crystal	case	method	remark	quadrupole coupling C_Q of ²H [MHz]	field-gradient asymmetry η
am-InGaZnO4	H atom (of a hydroxyl; nearest O at 0.979 and 1.81 Å; its O has Zn at 1.95 Å (which has 4 O), In at 2.11 Å (6 O), In at 2.41 Å (6 O)) at interstitial H (charge +1; as a hydroxyl; nearest metals Zn at 2.3 Å, Zn at 2.5 Å, In at 2.5 Å, In at 2.6 Å and In at 2.8 Å)	HSE06 on r2SCAN geometries	such values missed their lab check, which had only other elements; a learned potential made the glass	0.249	0.02